Calculated properties

Calculations on KCuPO4 (Cmce) with r²SCAN yield a bulk elastic modulus of 46 GPa. Calculations on AuAgTe (C2/m) with r2SCAN+rVV10 yield an orbital-resolved DOS at E_F for Ag 4d (eV⁻¹ per Ag atom) of 0.030, an orbital-resolved DOS at E_F for Au 5d (eV⁻¹ per Au atom) of 0.034, an orbital-resolved DOS at E_F for Te 5s (eV⁻¹ per Te atom) of 0.003 and an orbital-resolved DOS at E_F for Te 5p (eV⁻¹ per Te atom) of 0.19. Calculations on bismuth zinc titanate (P4mm) with r2SCAN shifted to the HSE06 gap yield a n_⊥c (λ = 589 nm) of 2.52 and a refractive index for 589 nm light polarised parallel to the c-axis of 2.36. Calculations on MnAgTeO6 (P-31c) with r²SCAN yield a zz component of the Ag electric-field-gradient tensor in its principal axis system of -0.62 ×10²¹ V/m², an EFG asymmetry parameter η at the Ag site of 0.00, a zz component of the Mn electric-field-gradient tensor in its principal axis system of -0.05 ×10²¹ V/m², an EFG asymmetry parameter η at the Mn site of 0.00, an abs(C_Q) for Mn of 0.427 MHz and a highest zero-field quadrupole resonance frequency of the Mn nuclei of 0.128 MHz. With r²SCAN, we obtain for AlNi9Cr2 (P4/mmm) a single-crystal elastic constant C11 of 272 GPa, a single-crystal elastic constant C12 of 158 GPa, a single-crystal elastic constant C13 of 153 GPa, a single-crystal elastic constant C33 of 270 GPa, a single-crystal elastic constant C44 of 146 GPa and a single-crystal elastic constant C66 of 149 GPa. With r2SCAN+rVV10, we obtain for IrLaSb2 (Cmmm) an optical dielectric constant (real part, 633 nm) of 9.9 and an ε″(633 nm) of 21. Calculations on RuRhF6 (R-3) with r²SCAN yield a Néel point of 3.4 K, a mean-field estimate of the ordering temperature of 4.6 K, a Curie-Weiss temperature θ_CW of 1.1 K, a bandwidth of the spin-wave dispersion of 4.4 meV, a maximum spin-wave velocity of 1.0 km/s and a spin-wave velocity along the slowest direction of 0.81 km/s. With r²SCAN, we obtain for Ni5As (C2/m) a d_NN(Ni–As) of 2.43 Å and a Ni–Ni nearest-neighbor distance of 2.44 Å. Calculations on Zn2Cu2La2CaSi4 (Immm) with r²SCAN yield a mean imaginary part of the interband dielectric function from 800 to 2500 nm of 25. Calculations on Cr3MoV4 (Pmmm) with r²SCAN yield a magnetic moment per atom of 0.23 Bohr magnetons per atom. Calculations on Al2Ta2Ti (P4/mbm) with r²SCAN yield an abs(C_Q) for Ta of 623 MHz, a highest zero-field quadrupole resonance frequency of the Ta nuclei of 132 MHz, a zz component of the Al electric-field-gradient tensor in its principal axis system of 0.54 ×10²¹ V/m², an EFG asymmetry parameter η at the Al site of 0.15, an abs(C_Q) for Al of 1.93 MHz and a highest zero-field quadrupole resonance frequency of the Al nuclei of 0.576 MHz. Calculations on Ga6RhCoBa2 (R-3m) with r²SCAN yield a single-crystal elastic constant C11 of 114 GPa, a single-crystal elastic constant C12 of 49.2 GPa, a single-crystal elastic constant C13 of 57.0 GPa, a single-crystal elastic constant C33 of 104 GPa, a single-crystal elastic constant C44 of 58.4 GPa and a single-crystal elastic constant C14 of -17.0 GPa.